- tetragonal TiTaNb(100) surface in I4mm, d_slab = 4.9 Å: PBEsol D(E) averaged from about 0.2 eV below to about 0.2 eV above E_F 1.142 states/eV per atom
- monoclinic La2ScAlO6 in P21/c, substitutional Pb on the Al site (Pb_Al), 1 out of 4: r²SCAN+rVV10 net magnetic moment of the simulation cell (spin only) 1 μB, largest single-site spin moment (m_max) 0.217 μB
- tetragonal CoPtCu2(100) surface in I4/mmm, d_slab = 3.6 Å: PBEsol+SOC D(E) averaged from about 0.2 eV below to about 0.2 eV above E_F 1.417 states/eV per atom, largest single-site spin moment (m_max) 1.986 μB, largest single-atom μ_orb (magnitude) 0.126 μB
- cubic RhAuCu4 in F-43m, neutral antisite Au on the Cu sublattice (Au_Cu), 24-atom supercell, elemental reference states: PBEsol energy of formation 0.68 eV